DFT results

| Formula | Space group | System | Method | Remark | Result |
|---|---|---|---|---|---|
| clean C54 TiSi2(001) surface | - | C atom (bonded to 3 H and Pt, and to Ti of the surface) of intact adsorbed Pt(MeCp)Me3, coverage 0.64 × 10¹⁴ cm⁻² | RPBE ΔSCF on r2SCAN+rVV10 geometries | its lab check passed, but had no case like this; the thin slab distorts; the surface is metastable, as it has a lower form; partly dissociated, with a bond stretched by over 18%; at best metastable, as a reacted form is lower | core-level C 1s binding energy (from the Fermi level, calibrated to one measured line) 284.40 eV |
| the gas-phase dissociation TaCl2Br⁻ → TaCl2 + Br⁻ | - | - | ωB97M-V//ωB97X-D3(BJ) | not checked against measurements; a ground state's spin is unsure | dissociation energy at 0 K 2.34 eV |
| adsorbed cyclo[C(CCH2)CHCHCHCH] on the Ru/Si-terminated CsCl-type RuSi(110) surface | - | - | rev-vdW-DF2 | - | shortest bond from adsorbate C to surface Ru 2.20 Å; shortest bond from adsorbate C to surface Si 1.90 Å; longest C-C bond length within the adsorbate 1.51 Å |
| Si dangling bond (three C back-bonds) near the nitrided SiO2/4H-SiC(0001) and (000-1) interfaces | - | 0.7 Å into the 4H-SiC from interface 1, the Si face, (0001), of 4H-SiC against nitrided SiO2, total charge 0, reaction: Si-H → bare Si + H in a nearby bond | r2SCAN + transition-state theory with a kT/h prefactor | one path at one site in one model; the bonds that change differ from those named; the same calculation in HSE06 missed its lab check | log10 of the zero-point-corrected forward rate per second (at 125 °C) -42.5; log10 of the zero-point-corrected forward rate per second (at 400 °C) -19.6; log10 of the zero-point-corrected reverse rate per second (at 125 °C) 8.7; log10 of the zero-point-corrected reverse rate per second (at 400 °C) 10.6 |
| GaN | - | H-vacancy pair (H_i–V_Ga), spin state with total moment 2 μB for defect charge 0 and 1 μB for defect charge -1 | DD-r2SCAN | the spin is unsure; other motions may carry the capture; the carrier moves to other atoms on the way, and a lower barrier may exist; such barriers missed their lab check, and real ones can be far lower | Marcus capture barrier (hole capture at charge -1) 0.41 eV |
| bare Rh(111) slab | - | C atom (bonded to H and 2 C, and to Rh of the surface; C-C 1.47 to 1.50 Å, C-surface Rh 2.09 Å) of intact adsorbed Ru(EtCp)2, coverage 1.01 × 10¹⁴ cm⁻² | PBEsol ΔSCF on r2SCAN+rVV10 geometries | its lab check passed, but had no case like this; partly dissociated, with a bond stretched by over 18% | core-level C 1s binding energy (from the Fermi level, calibrated to one measured line) 283.76 eV |
| dimer-reconstructed Si(100)-(2×1) surface with each dimer atom capped by one Cl | - | etch step (*Ge)2SiCl2 + Cl(g) → (*Ge)SiCl3 + *Ge• (Cl• breaking the Si-Ge back bond, from the Si side; once the site has reacted with 1 Cl2; Ge in place of two of the site's Si neighbours), cell area 1.18 nm² | HSE06-D3(BJ)//r2SCAN+rVV10 with a ωB97M-V cluster correction | not checked against measurements; includes the strain of a crowded layer; without the halogen atom's spin-orbit coupling | adsorption energy before reaction (negative if bound) -0.24 eV |
| the reaction SiCl2F2* → SiCl2F* + F* on Ni-terminated δ-Ni2Si(100) (axes b < a < c) | - | - | optB88-vdW//rev-vdW-DF2 | the same calculation in rev-vdW-DF2 missed its lab check; the path may rise further; only an estimate, as no saddle converged; further bonds break past the saddle | activation barrier from the adsorbed reactant 0.14 eV; energy of the transition state relative to the gas-phase reactant -0.64 eV |
| gaseous ZnHPh | - | name: hydrido(phenyl)zinc | binary-encounter-Bethe (BEB) theory on Hartree-Fock orbitals with an ωB97M-V threshold | not checked against measurements | peak total electron-impact ionization cross section 15.7 Å²; electron energy at the peak of the ionization cross section 74 eV |
| gas-phase TS for WCl5 + SiF(OH)(OSiH3)2 → W(OSiF(OSiH3)2)Cl4 + HCl | - | doublet path; second reactant: a molecular model of a silanol beside a fluoride; surface modeled: silica | ωB97X-D3(BJ) | - | W-Cl distance (breaking bond) 2.59 Å; W-Cl Mayer bond order (breaking bond) 0.53; H-O distance (breaking bond) 1.29 Å; H-O Mayer bond order (breaking bond) 0.31; W-O distance (forming bond) 1.99 Å; W-O Mayer bond order (forming bond) 0.72 |
| monoclinic HfZrO4 | Pc, #7 | Pt dopant on a Hf site (Pt_Hf), spin state with total moment 1 μB for defect charge -5 and 0 μB for defect charge -6 | HISS | it has rearranged away from the named sites; one charge is never the lowest (negative U); an unsure charge correction; the host also self-traps holes; such values missed their lab check | vertical emission energy if radiative (hole capture at charge -6) 3.88 eV; vertical photoionization energy (hole release from charge -5) 6.11 eV |
| antipolar orthorhombic (Pbca) ZrO2 with Al on 6.25% of the cation sites and compensating vacancies on 1.56% of the O sites | - | clamped to the polar phase's (001) plane at -3% biaxial strain, in its own lowest orientation, one quasi-random Zr30Al2O63 cell | HSE06 on r2SCAN+rVV10 geometries | not checked against measurements | highest filled level relative to the polar Pca21 film's (aligned at the anions) -0.12 eV; lowest empty level relative to the polar Pca21 film's (aligned at the anions) -0.13 eV |
| reaction MgI(OH)(g) + e⁻ → Mg(OH)⁻(g) + I(g) | - | - | ωB97M-V//ωB97X-D3(BJ) | not checked against measurements | thermochemical threshold energy at 0 K 2.27 eV |
| gaseous Nb(OH) | - | name: hydroxoniobium | binary-encounter-Bethe (BEB) theory on Hartree-Fock orbitals with an ωB97M-V threshold | not checked against measurements; Hartree-Fock's electronic state may differ from DFT's | total electron-impact ionization cross section at 8 eV 0.379 Å²; total electron-impact ionization cross section at 10 eV 1.19 Å²; total electron-impact ionization cross section at 12 eV 2.05 Å²; total electron-impact ionization cross section at 15 eV 3.21 Å²; total electron-impact ionization cross section at 20 eV 4.80 Å²; total electron-impact ionization cross section at 30 eV 6.58 Å² |
| α-cristobalite SiO2(101) with 4.9 single silanols per nm² | - | O atom (in C6H19HfInN3O2; bonded to Hf and In; accepting an H bond from O) of the adsorbed product of the step In-O-H* + Hf(NMe2)4 → In-O-Hf(NMe2)3* + HNMe2 (earlier: InMe3 binds at O-H and loses Me as CH4, then H2O replaces the grafted group's Me with OH, releasing CH4 (twice)), coverage 0.61 per nm² | HSE06 ΔSCF on r2SCAN+rVV10 geometries | its lab check passed, but had no case like this; the product may have lower forms | core-level O 1s binding energy (from the vacuum level of the adsorbate-free surface, calibrated to one measured line) 536.04 eV; core-level O 1s binding-energy shift (relative to the substrate's own line) -1.91 eV |
| CH3NC(CH3)NCH2 on Co/Si-terminated CoSi(100) in the presence of preadsorbed SiCl (6.8 × 10¹⁴ cm⁻²) | - | A = 1.17 nm² | rev-vdW-DF2 | this method missed its lab check on clean surfaces; the layer rearranges into a higher form than its reference, and a lower one may exist; an adsorbed state may be short-lived; the layer has a lower arrangement that the search missed | adsorption energy (negative if bound) -1.90 eV; change in adsorption energy from the clean surface (positive if weaker) 1.22 eV |
| the reaction N2H4* + Cl* → NH2NH* + HCl* on Mo(110) precovered with 8.9 Cl per nm² | - | 1.12 nm² cell | RPBE//rev-vdW-DF2 | not checked against measurements; the layer rearranges into a higher form than its reference, and a lower one may exist | reaction energy (each species adsorbed separately) -0.48 eV |
| the aqueous cleavage of the Si-Ge bond of SiH-Ge at a corner of a ten-atom cage cut from silicon and capped with H, as on a (111) face, with Si elsewhere (a cluster model of SiGe) by OH⁻ | - | 3 further explicit waters, etchant at 1 mol/L, direct path with no adduct | r2SCAN-D4/SMD//B3LYP-D4 | this method missed its lab check; the change with temperature is unreliable; ωB97M-V's barriers for Ge and SiGe are far above those from measured etch rates | log10 of the Eyring rate per bond in s⁻¹ (80 °C, 1 mol/L of etchant) 4.0 |
| Ge (Fd-3m) doped with 0.463 at.% substitutional In (2.0×10²⁰ cm⁻³) | - | neutral dopants in a periodic supercell, undoped r2SCAN lattice parameters | r²SCAN | - | mean linear lattice strain if the cell were freed 0.073 %; linear lattice strain per dopant density 3.61 Å³ |
| gas-phase reaction NI → N + I | - | - | ωB97M(2)//PBE0-D3(BJ) | not checked against measurements | bond dissociation enthalpy at 298 K 148.5 kJ/mol |
| FeB-type HfSi | - | single-crystalline, (011) top surface, I ∥ [01-1], specularity parameter p = 0 at all surfaces | r2SCAN + a Boltzmann size-effect model | not checked against measurements; its bulk resistivity comes from a calculation that missed its lab check | square-wire resistivity at 295 K (5 nm wide) 82.3 μΩ cm; square-wire resistivity at 295 K (10 nm wide) 50.0 μΩ cm; square-wire resistivity at 295 K (20 nm wide) 33.5 μΩ cm |
| a-InGaZnO (In:Ga:Zn = 2:3:1) | - | In atom (bonded to 5 O; to 6 O without the defect; 2.38 Å from the defect) at an O vacancy (charge +2; the missing O was bonded to 2 In, 1 Ga and 1 Zn; nearest metals Ga at 1.7 Å, Zn at 2.1 Å, In at 2.4 Å, In at 2.5 Å and In at 3.5 Å) | HSE06 on r2SCAN geometries | such values missed their lab check, which had only other elements; a learned potential made the glass; includes a lasting rearrangement of the glass | quadrupole coupling C_Q of ¹¹⁵In -321 MHz |
| adsorbate-free Re(0001) | - | recoil ejection of Re from the surface, kick along the outward normal to the Re atom, which has 9 Re-Re bonds to the surface and is outermost, 0.79 nm² cell at 0 K | r2SCAN+rVV10 on r2SCAN geometries | the same calculation in r2SCAN missed its lab check on differences between elements' cohesive energies | frozen-atom removal energy (to take neutral Re far away with every atom frozen) 10.85 eV |
| transition state 2 for aqueous-phase rupture of the Si–O bond by H₂O with NH3 assistance in a Si(OH)2F-OSi(OH)3 cluster representing SiO2 | - | 3 further explicit waters, etchant at 1 mol/L, associative path; at this point: 2 H transfers | B3LYP-D4/C-PCM | - | Si-O distance (bond to the leaving group) 1.653 Å; magnitude of the imaginary frequency 785 cm-1 |